{"formula": "α-cristobalite SiO2(101) with 4.9 single silanols per nm²", "case": "band of the Si-O stretch of OH bonded to Si (mixed with the bend of OH bonded to Si; motion of the slab's own bonds; the higher in wavenumber of 2 such; 2 modes per cell) at the reacting site after the step O-SiMe3* + AlMe2(OiPr) → O-AlMe(OiPr)* + SiMe4 (earlier: SiMe3(NMe2) binds at O-H and loses NMe2 as HNMe2), 1.6 nm² cell", "xc": "rev-vdW-DF2", "remark": "such values missed their lab check in r2SCAN+rVV10; the product may have lower forms", "harmonic wavenumber (intensity-weighted mean) [cm-1]": 972}